Calculated properties

TiZrGe2O8 (Immm, no. 71), under 10 GPa pressure by DFT-HSE06 → volume 10.0 Å³/atom